Calculated properties

- dissociative electron attachment to gas-phase ZrCl3(NC4H8) producing ZrCl3⁻ and NC4H8, ligand: pyrrolidino: B2GP-PLYP-D3(BJ)//ωB97X-D3(BJ) (remark: not checked against measurements; a ground state's spin is unsure; spin-contaminated) thermochemical threshold energy at 0 K 2.70 eV
- PtAl2 (space group Fm-3m, no. 225), oxygen displaced off-center from the platinum lattice site: RPBE (remark: not checked against measurements) formation energy relative to that of O's most stable site (extreme Pt-rich limit, where a native defect costs no energy) 0.09 eV, formation energy relative to that of O's most stable site (extreme Al-rich limit, where a native defect costs no energy) 0.00 eV, formation energy relative to that of O's most stable site (chemical potentials midway between their two extremes) 0.00 eV
- reaction Mo(PhMe)2(g) + 14 H2O2(g) → Mo(s) + 14 CO2(g) + 22 H2(g): rev-vdW-DF2 (remark: this method missed its lab check, putting depositions too far uphill) electronic reaction energy -35.52 eV, reaction free energy with each gas at 1 bar (200 °C) -51.47 eV, reaction free energy with each gas at 1 bar (300 °C) -53.94 eV, reaction free energy with each gas at 1 bar (400 °C) -56.43 eV
- hydroxylated α-cristobalite SiO2(101) (4.9 OH/nm², single silanols), etch step (*O)2Si(OH)2 + HF(g) → (*O)SiF(OH)2 + *OH (HF breaking the Si-O back bond; once the site has reacted with 1 H2O), 1.63 nm² cell: transition-state theory on HSE06-D3(BJ)//r2SCAN+rVV10 with a CCSD(T) cluster correction (remark: r2SCAN+rVV10 missed its lab check on barriers) log10 of the rate of crossing the barrier in s⁻¹ (from the gas at 1 Torr, per free site, 25 °C) -14.4, log10 of the rate of crossing the barrier in s⁻¹ (from the gas at 1 Torr, per free site, 250 °C) -7.6, log10 of the rate of crossing the barrier in s⁻¹ (from the gas at 1 Torr, per free site, 600 °C) -3.9, log10 of the rate constant of crossing the barrier in s⁻¹ (from the adsorbed state, 25 °C) -13.1, log10 of the rate constant of crossing the barrier in s⁻¹ (from the adsorbed state, 250 °C) -2.5, log10 of the rate constant of crossing the barrier in s⁻¹ (from the adsorbed state, 600 °C) 3.1